Calculated properties

## TiSn2S2Se4 [P3m1, #156]
PET-OMAD-S+D3(BJ) (machine-learned potential) results
GH: 26.21 GPa
Young's modulus E in the Hill approximation: 66.35 GPa
C11: 119.8 GPa
C12: 34.37 GPa
C13: 23.78 GPa
C33: 55.12 GPa

## Hf2N2Se [Immm, #71]
PET-OMat-S (machine-learned potential) results
GH: 49.49 GPa
Young's modulus E in the Hill approximation: 130.8 GPa
energy relative to the P63/mmc phase: 45.17 meV per atom
ν_VRH: 0.322
aggregate compressional wave velocity VP: 4.652 km/s
transverse sound velocity vt of the polycrystalline aggregate: 2.384 km/s

## CuScO2 [C2/m]
PET-OMAD-S (machine-learned potential) results
GH: 32.31 GPa
Young's modulus E in the Hill approximation: 90.13 GPa
maximum zone-centre phonon frequency ω_max of the modelled cell: 686.5 cm⁻¹
ν_VRH: 0.395
aggregate compressional wave velocity VP: 6.326 km/s
transverse sound velocity vt of the polycrystalline aggregate: 2.637 km/s

## AuKRbAs [Ama2, #40]
PET-OMAD-S (machine-learned potential) results
GH: 9.48 GPa
Young's modulus E in the Hill approximation: 24.51 GPa
ν_VRH: 0.292
aggregate compressional wave velocity VP: 2.438 km/s
transverse sound velocity vt of the polycrystalline aggregate: 1.321 km/s
Debye temperature (elastic): 140.8 K

## SnIn2MgN4 [I-42m, #121]
PET-OMat-S (machine-learned potential) results
GH: 59.68 GPa
Young's modulus E in the Hill approximation: 153.3 GPa
C11: 164.7 GPa
C12: 93.65 GPa
C13: 95.90 GPa
C33: 164.4 GPa

## CaAg2SiSeS3 [P1]
DFT-PBEsol results
GH: 12.46 GPa
Young's modulus E in the Hill approximation: 34.28 GPa
maximum zone-centre phonon frequency ω_max of the modelled cell: 503.9 cm⁻¹
ΔE_mix vs. I222 CaAg2SiSe4 and I222 CaAg2SiS4: 2.802 meV per atom
ν_VRH: 0.376
aggregate compressional wave velocity VP: 3.730 km/s

## KBC [P6_3/mmc, #194]
DFT (LDA) results
GH: 104.7 GPa
Young's modulus E in the Hill approximation: 248.7 GPa
C11: 402.5 GPa
C12: 71.77 GPa
C13: 5.11 GPa
C33: 268.1 GPa

## NbAu3Se2Te2 [Cmm2, #35]
PET-OMAD-S (machine-learned potential) results
GH: 16.45 GPa
Young's modulus E in the Hill approximation: 42.11 GPa
ν_VRH: 0.280
aggregate compressional wave velocity VP: 2.610 km/s
transverse sound velocity vt of the polycrystalline aggregate: 1.443 km/s
Debye temperature (elastic): 156.1 K

## Zn3MnSe4 [P-43m, #215]
MACE-MPA-0 (machine-learned potential) results
GH: 16.82 GPa
Young's modulus E in the Hill approximation: 41.68 GPa
C11: 45.55 GPa
C12: 17.10 GPa
C44: 18.82 GPa
maximum zone-centre phonon frequency ω_max of the modelled cell: 206.2 cm⁻¹

## ordered InP0.2As0.8 [I-4m2, #119]
SevenNet-l3i5+D3(BJ) (machine-learned potential) results
GH: 22.62 GPa
Young's modulus E in the Hill approximation: 59.74 GPa
C11: 87.90 GPa
C12: 32.31 GPa
C13: 44.54 GPa
C33: 81.36 GPa

## Cu3Ir [Pmm2, #25]
PET-MAD-S 1.6 (machine-learned potential) results
GH: 50.80 GPa
Young's modulus E in the Hill approximation: 139.6 GPa
ν_VRH: 0.374
aggregate compressional wave velocity VP: 4.425 km/s
transverse sound velocity vt of the polycrystalline aggregate: 1.987 km/s
Debye temperature (elastic): 288.6 K

## ordered Zn1.5Cd0.5OSe [C2, #5]
SevenNet-0 (machine-learned potential) results
GH: 22.27 GPa
Young's modulus E in the Hill approximation: 60.53 GPa
maximum zone-centre phonon frequency ω_max of the modelled cell: 398.8 cm⁻¹
ν_VRH: 0.359
aggregate compressional wave velocity VP: 4.262 km/s
transverse sound velocity vt of the polycrystalline aggregate: 1.997 km/s